{"compound": "La3CBi", "space_group": "Pm-3m", "method": "r2SCAN+rVV10", "lightness in the CIE L*a*b* color space": 59, "redness (a*)": 3, "b* (CIELAB color)": -11, "C* value in CIELAB color space": 11}
{"compound": "Pd6Ca2BAs", "space_group": "Pmmn", "method": "r2SCAN", "unscreened Drude plasma frequency ħω_p [eV]": 3.11, "lowest bare plasma energy over all polarisations [eV]": 2.66, "first (lowest) plasmon energy [eV]": 10.81, "−ε1/ε2 at 633 nm": 0.21, "solar-weighted absorptance of an optically thick sample [%]": 44, "T_vis of a 10 nm film [%]": 37}
{"compound": "Ba2AlGeP", "space_group": "P21/m", "method": "r2SCAN+rVV10", "me* [m_0]": 0.50}
{"compound": "intermetallic Sr3Sn5", "space_group": "Cmcm", "method": "r2SCAN", "average interband contribution to Im(ε) in the 800–2500 nm range": 24}
{"compound": "rubidium cadmium fluoride (Rb4CdF6)", "space_group": "R-3c", "method": "r2SCAN", "V/N [Å³ per atom]": 20.0}
{"compound": "Nb4AuC2Se", "space_group": "P-6m2", "method": "r2SCAN", "density of states at the Fermi energy including spin-orbit interaction [per eV per atom]": 0.46}
{"compound": "Fr2Np3O14Te2", "space_group": "P-1", "method": "r2SCAN+U", "formation energy from the elements [eV/atom]": -2.37}
{"compound": "ScRuSn2", "space_group": "I4/mmm", "method": "r2SCAN", "lightness in the CIE L*a*b* color space": 82, "redness (a*)": -1, "b* (CIELAB color)": 0.00, "C* value in CIELAB color space": 1}